| Crystal | Symmetry | Functional | Remark | Result | expt. |
|---|---|---|---|---|---|
| orthorhombic GaAl$_{3}$N$_{4}$ | #31 | Boltzmann equation in the hybrid HSE06 | - | relative coherence contribution to the lattice thermal conductivity at 300 K (BTE, HSE06) 0.00 %; ratio of largest to smallest principal lattice thermal conductivity at 300 K from the phonon Boltzmann equation at the HSE06 level 1.14; lattice thermal conductivity along the least conductive direction at 300 K (BTE, HSE06) 110.36 W/(m K); mean relative phonon linewidth at 300 K (BTE, HSE06) 0.30 %; average lattice thermal conductivity at 300 K from the Boltzmann transport equation (HSE06) 119.48 W/(m K); κ$_{l}$,avg (HSE06, T = 300 K, grain size 20 nm) 13.3 W/(m K) | - |
| cubic MgHfF$_{6}$ | #225 | Boltzmann equation in the hybrid HSE06 | - | relative coherence contribution to the lattice thermal conductivity at 300 K (BTE, HSE06) 10.53 %; ratio of largest to smallest principal lattice thermal conductivity at 300 K from the phonon Boltzmann equation at the HSE06 level 1.00; lattice thermal conductivity along the least conductive direction at 300 K (BTE, HSE06) 3.75 W/(m K); mean relative phonon linewidth at 300 K (BTE, HSE06) 4.85 %; κ$_{l}$,avg (HSE06, T = 300 K) 3.8 W/(m K) | - |
| ZnTa2O6 | Pbcn | Boltzmann equation in the hybrid HSE06 | - | relative coherence contribution to the lattice thermal conductivity at 300 K (BTE, HSE06) 20.05 %; ratio of the largest to the smallest principal lattice thermal conductivity at 300 K calculated with the HSE06 hybrid functional 1.7; HSE06 lattice thermal conductivity along the least conductive direction at 300 K 2.36 W/(m K); average frequency-normalised phonon broadening at 300 K at the HSE06 level 2.9 %; average lattice thermal conductivity at 300 K from the Boltzmann transport equation (HSE06) 3.12 W/(m K) | - |
| monoclinic Sr$_{3}$PbHf$_{4}$Ge$_{4}$O$_{20}$ | #5 | Boltzmann equation in the hybrid HSE06 | - | relative coherence contribution to the lattice thermal conductivity at 300 K (BTE, HSE06) 36.31 %; ratio of largest to smallest principal lattice thermal conductivity at 300 K from the phonon Boltzmann equation at the HSE06 level 1.23; lattice thermal conductivity along the least conductive direction at 300 K (BTE, HSE06) 1.42 W/(m K); average frequency-normalised phonon broadening at 300 K at the HSE06 level 3.7 %; average lattice thermal conductivity at 300 K from the Boltzmann transport equation (HSE06) 1.55 W/(m K) | - |
| monoclinic LiAlGe$_{2}$Si$_{5}$As$_{2}$ | #12 | Boltzmann equation in the hybrid HSE06 | - | relative coherence contribution to the lattice thermal conductivity at 300 K (BTE, HSE06) 2.00 %; average frequency-normalised phonon broadening at 300 K at the HSE06 level 1.0 %; average lattice thermal conductivity at 300 K from the Boltzmann transport equation (HSE06) 10.73 W/(m K) | - |
| orthorhombic TiSn$_{3}$O$_{8}$ | #71 | Boltzmann equation in the hybrid HSE06 | - | relative coherence contribution to the lattice thermal conductivity at 300 K (BTE, HSE06) 2.02 %; ratio of largest to smallest principal lattice thermal conductivity at 300 K from the phonon Boltzmann equation at the HSE06 level 1.50; lattice thermal conductivity along the least conductive direction at 300 K (BTE, HSE06) 17.27 W/(m K); average frequency-normalised phonon broadening at 300 K at the HSE06 level 1.4 %; average lattice thermal conductivity at 300 K from the Boltzmann transport equation (HSE06) 20.95 W/(m K) | - |
| hexagonal LaWB$_{4}$ | #191 | Boltzmann equation in the hybrid HSE06 | - | relative coherence contribution to the lattice thermal conductivity at 300 K (BTE, HSE06) 0.49 %; mean relative phonon linewidth at 300 K (BTE, HSE06) 0.55 % | - |
| tetragonal Zn$_{4}$H$_{2}$SCl$_{4}$ | #141 | Boltzmann equation in the hybrid HSE06 | - | relative coherence contribution to the lattice thermal conductivity at 300 K (BTE, HSE06) 19.67 %; ratio of largest to smallest principal lattice thermal conductivity at 300 K from the phonon Boltzmann equation at the HSE06 level 1.04; lattice thermal conductivity along the least conductive direction at 300 K (BTE, HSE06) 1.33 W/(m K); mean relative phonon linewidth at 300 K (BTE, HSE06) 5.82 %; κ$_{l}$,avg (HSE06, T = 300 K) 1.36 W/(m K) | - |
| trigonal BaLaY$_{3}$Si$_{3}$O$_{13}$ | #147 | Boltzmann equation in the hybrid HSE06 | - | relative coherence contribution to the lattice thermal conductivity at 300 K (BTE, HSE06) 30.39 %; ratio of largest to smallest principal lattice thermal conductivity at 300 K from the phonon Boltzmann equation at the HSE06 level 1.04; lattice thermal conductivity along the least conductive direction at 300 K (BTE, HSE06) 1.58 W/(m K); average frequency-normalised phonon broadening at 300 K at the HSE06 level 3.1 %; average lattice thermal conductivity at 300 K from the Boltzmann transport equation (HSE06) 1.62 W/(m K) | - |
| KNaEuNbO5 | P4/nmm | Boltzmann equation in the hybrid HSE06 | - | relative coherence contribution to the lattice thermal conductivity at 300 K (BTE, HSE06) 13.90 %; average frequency-normalised phonon broadening at 300 K at the HSE06 level 4.6 % | - |
| monoclinic Cu$_{2}$In$_{2}$TeS$_{3}$ | #5 | Boltzmann equation in the hybrid HSE06 | - | relative coherence contribution to the lattice thermal conductivity at 300 K (BTE, HSE06) 1.59 %; ratio of largest to smallest principal lattice thermal conductivity at 300 K from the phonon Boltzmann equation at the HSE06 level 1.15; lattice thermal conductivity along the least conductive direction at 300 K (BTE, HSE06) 5.68 W/(m K); mean relative phonon linewidth at 300 K (BTE, HSE06) 3.05 %; κ$_{l}$,avg (HSE06, T = 300 K) 6.11 W/(m K) | - |
| Si2ON2 | Cmc21 | Boltzmann equation in the hybrid HSE06 | - | relative coherence contribution to the lattice thermal conductivity at 300 K (BTE, HSE06) 0.00 %; ratio of largest to smallest principal lattice thermal conductivity at 300 K from the phonon Boltzmann equation at the HSE06 level 1.29; lattice thermal conductivity along the least conductive direction at 300 K (BTE, HSE06) 76.67 W/(m K); mean relative phonon linewidth at 300 K (BTE, HSE06) 0.40 %; κ$_{l}$,avg (HSE06, T = 300 K) 91.4 W/(m K) | - |
| orthorhombic InWO$_{4}$ | #65 | Boltzmann equation in the hybrid HSE06 | - | relative coherence contribution to the lattice thermal conductivity at 300 K (BTE, HSE06) 1.08 %; mean relative phonon linewidth at 300 K (BTE, HSE06) 1.43 % | - |
| TlNi3ScHf3Te8 | P3m1 | Boltzmann equation in the hybrid HSE06+D3 | relaxed again to a c axis 8% shorter than its try's | relative coherence contribution to the lattice thermal conductivity at 300 K (BTE, HSE06) 2.05 %; mean relative phonon linewidth at 300 K (BTE, HSE06) 1.61 % | - |
| LiAlGeSi6As2 | P21/m | Boltzmann equation in the hybrid HSE06 | - | relative coherence contribution to the lattice thermal conductivity at 300 K (BTE, HSE06) 1.83 %; ratio of the largest to the smallest principal lattice thermal conductivity at 300 K calculated with the HSE06 hybrid functional 7.7; HSE06 lattice thermal conductivity along the least conductive direction at 300 K 2.38 W/(m K); average frequency-normalised phonon broadening at 300 K at the HSE06 level 1.6 %; average lattice thermal conductivity at 300 K from the Boltzmann transport equation (HSE06) 11.62 W/(m K) | - |
| ZnMnS2 | Pmc21 | Boltzmann equation in the hybrid HSE06 | - | relative coherence contribution to the lattice thermal conductivity at 300 K (BTE, HSE06) 0.59 %; mean relative phonon linewidth at 300 K (BTE, HSE06) 1.77 % | - |
| monoclinic Be$_{2}$Ge$_{5}$N$_{8}$ | #12 | Boltzmann equation in the hybrid HSE06 | - | relative coherence contribution to the lattice thermal conductivity at 300 K (BTE, HSE06) 0.53 %; ratio of largest to smallest principal lattice thermal conductivity at 300 K from the phonon Boltzmann equation at the HSE06 level 1.50; lattice thermal conductivity along the least conductive direction at 300 K (BTE, HSE06) 43.46 W/(m K); mean relative phonon linewidth at 300 K (BTE, HSE06) 0.30 %; κ$_{l}$,avg (HSE06, T = 300 K) 55.2 W/(m K) | - |
| orthorhombic Ca$_{2}$SnO$_{4}$ | #26 | Boltzmann equation in the hybrid HSE06 | - | relative coherence contribution to the lattice thermal conductivity at 300 K (BTE, HSE06) 14.00 %; ratio of largest to smallest principal lattice thermal conductivity at 300 K from the phonon Boltzmann equation at the HSE06 level 3.07; lattice thermal conductivity along the least conductive direction at 300 K (BTE, HSE06) 2.36 W/(m K); average frequency-normalised phonon broadening at 300 K at the HSE06 level 2.8 %; κ$_{l}$,avg (HSE06, T = 300 K) 4.26 W/(m K) | - |
| tetragonal Cu$_{2}$FeSiSe$_{4}$ | #121 | Boltzmann equation in the hybrid HSE06 | - | relative coherence contribution to the lattice thermal conductivity at 300 K (BTE, HSE06) 2.45 %; mean relative phonon linewidth at 300 K (BTE, HSE06) 2.16 % | - |
| LiYF4 | I41/a | Boltzmann equation in the hybrid HSE06 | - | relative coherence contribution to the lattice thermal conductivity at 300 K (BTE, HSE06) 10.00 %; ratio of largest to smallest principal lattice thermal conductivity at 300 K from the phonon Boltzmann equation at the HSE06 level 1.29; lattice thermal conductivity along the least conductive direction at 300 K (BTE, HSE06) 4.81 W/(m K); mean relative phonon linewidth at 300 K (BTE, HSE06) 2.20 %; κ$_{l}$,avg (HSE06, T = 300 K) 5.3 W/(m K) | thermal conductivity 6.3 W/(m K) (tetragonal, single crystal, 300 K, undoped) |
| monoclinic Al$_{4}$SiO$_{8}$ | #12 | Boltzmann equation in the hybrid HSE06 | - | relative coherence contribution to the lattice thermal conductivity at 300 K (BTE, HSE06) 1.94 %; ratio of largest to smallest principal lattice thermal conductivity at 300 K from the phonon Boltzmann equation at the HSE06 level 2.48; lattice thermal conductivity along the least conductive direction at 300 K (BTE, HSE06) 17.24 W/(m K); mean relative phonon linewidth at 300 K (BTE, HSE06) 1.00 %; κ$_{l}$,avg (HSE06, T = 300 K) 28.22 W/(m K) | - |
| monoclinic NiGeO$_{3}$ | #15 | Boltzmann equation in the hybrid HSE06 | - | relative coherence contribution to the lattice thermal conductivity at 300 K (BTE, HSE06) 3.57 %; average frequency-normalised phonon broadening at 300 K at the HSE06 level 1.3 % | - |
| orthorhombic GaAl$_{4}$P$_{5}$ | #44 | Boltzmann equation in the hybrid HSE06 | - | relative coherence contribution to the lattice thermal conductivity at 300 K (BTE, HSE06) 0.56 %; ratio of largest to smallest principal lattice thermal conductivity at 300 K from the phonon Boltzmann equation at the HSE06 level 1.60; lattice thermal conductivity along the least conductive direction at 300 K (BTE, HSE06) 35.33 W/(m K); mean relative phonon linewidth at 300 K (BTE, HSE06) 0.36 %; average lattice thermal conductivity at 300 K from the Boltzmann transport equation (HSE06) 44.92 W/(m K); κ$_{l}$,avg (HSE06, T = 300 K, grain size 20 nm) 6.9 W/(m K) | - |